## ordered In₀.₂₅Ga₀.₇₅S (Cmce, No. 64)
r2SCAN+rVV10 results
κL along a at room temperature (BTE, r2SCAN): 17.03 W/m·K
κ_lat,b (300 K, BTE, r2SCAN): 16.37 W/m·K
c-axis κ_lat at room temperature from first-principles Boltzmann transport (r²SCAN): 1.98 W/m·K
r2SCAN BTE mean free path Λ50 at 50% thermal conductivity accumulation at room temperature: 135.2 nm
isotopically pure average lattice thermal conductivity at room temperature (r2SCAN, BTE): 12.04 W/m·K
relative weight of four-phonon processes in the scattering of heat-conducting phonons at room temperature (r2SCAN Boltzmann transport): 8.0 %

## HgCd₃Sb₃As₂P₃ (P2₁, No. 4), temperature: 300
r2SCAN meta-GGA results
relative weight of four-phonon processes in the scattering of heat-conducting phonons at room temperature (r2SCAN Boltzmann transport): 16.6 %
r2SCAN BTE mean free path Λ50 at 50% thermal conductivity accumulation at room temperature: 116.0 nm

## YMg₄Nb₃ (P4/mmm, No. 123)
r2SCAN meta-GGA results
modulus of elasticity in shear: 34 GPa
elastic modulus: 84 GPa

## Li₂AlB₂ (R3̄m, No. 166)
r2SCAN+rVV10 results
formation enthalpy: -0.10 eV per atom

## CaTeO4 (Pbcn)
AMSET (on r2SCAN's bands) results
electron drift mobility in the photodiode: 36.8 cm²/(V s)
photodiode hole mobility μh: 1.5 cm²/(V s)

## InSnAsSe (R3m, No. 160)
HSE06+D3 results
formation enthalpy: -0.29 eV per atom

## Er₂HfS₅ (1 0 0) surface (C2/m, No. 12)
r2SCAN+rVV10 results
remark: 4f levels left out
ionization potential (IP): 6.38 eV

## K₂₀NaGe₅O₄ (F4̄3m, No. 216)
r2SCAN meta-GGA results
volumetric mass density: 1.66 g/cm^3
ΔE vs. competing phases: 134 meV per atom
cohesive energy of the solid: 2.12 eV per atom
density of states at the Fermi level: 0.26 per eV per atom

## ScMg₃Al₅C₆ (P31m, No. 157)
r2SCANh results
formation enthalpy: -0.17 eV per atom

## KAl₂GeAs (1 1 1̄) surface (P2/m, No. 10)
r2SCAN+rVV10 results
surface formation energy: 0.56 J/m^2

## ScTi₂B₆ (R3̄m, No. 166), spin-orbit: if heavy
r2SCAN meta-GGA results
ρ(300 K) for 8 nm × 8 nm wire (r2SCAN, SOC-corrected where applicable): 20.6 uOhm cm

## Na2Ga11O17 (R-3m)
r2SCAN meta-GGA results
bulk modulus: 121 GPa